Compound  Symmetry  Case  Method  E_vac − E_F [eV]
YMoN2  Pnma  (111) face  r2SCAN  3.44
Mn2Fe5Al  I4/mmm  (100) surface  r2SCAN  4.10
Si2Te  I-42m  (110) face  r2SCAN+rVV10  4.48
HfNb2Mo  Immm  (114) surface  r2SCAN  3.88
Nb4WSi3  I4/mcm  (101) face  r2SCAN  4.20
HfZr4N  C2/c  (301) face  r2SCAN  3.14
Ca4Al15  R-3m  (0001) face, another termination  r2SCAN  3.34
BaRu3O9  P21/m  (010) face  r2SCAN  5.72
Hf3CS3  I4132  (110) surface  r2SCAN  4.62
Zr2AuSb3  P-4m2  (001) face  r2SCAN  4.71
Ca2RhZn3  R-3m  (11-23) face  r2SCAN  3.00
CaMgAl  Imma  (110) face  r2SCAN  3.22
La3Bi3O11  Pn-3  (111) face  r2SCAN  4.35
GeMoO4  C2/m  (20-1) face  r2SCAN  5.29
MgNi2P  Pnma  (101) face, nonmagnetic calculation  r2SCAN  3.68
Os3Ge7  Im-3m  (110) face  r2SCAN  4.61
Ti2InN MAX phase  -  (10-10) face  LDA  4.12
Heusler Co2FeGa  -  (110) face  r2SCAN  4.69
Sc4HfN5  Immm  (010) face  LDA  2.87
perovskite NdNiO3  Pnma  (121) face  r2SCAN  5.84
Hf5CuPb3  P63/mcm  (11-20) surface  r2SCAN  4.21
Cr5B6  Cmmm  (111) face  r2SCAN  5.02
NdZrIr  P4/nmm  (001) face  r2SCAN  2.67
Nb5Ge3  I4/mcm  (101) surface  r2SCAN  4.02